{"formula": "tetragonal MgGa", "sg": "I4_1/a, #88", "xc": "Meep, on r²SCAN", "wire grid polarizer contrast ratio at 365 nm [dB]": 30.4, "pass-axis transmittance of the wire grid at 365 nm [%]": 80}
{"formula": "hexagonal HfSe", "sg": "P-6m2, #187", "xc": "Meep, on r²SCAN+rVV10", "wire grid polarizer contrast ratio at 365 nm [dB]": 27.8, "pass-axis transmittance of the wire grid at 365 nm [%]": 65}
{"formula": "monoclinic ScV5Ge5", "sg": "C2/m, #12", "xc": "Meep, on r²SCAN", "wire grid polarizer contrast ratio at 365 nm [dB]": 31.9, "pass-axis transmittance of the wire grid at 365 nm [%]": 65}
{"formula": "orthorhombic Y6Al3O", "sg": "Cmc2_1, #36", "xc": "Meep, on r²SCAN", "wire grid polarizer contrast ratio at 365 nm [dB]": 19.4, "pass-axis transmittance of the wire grid at 365 nm [%]": 63}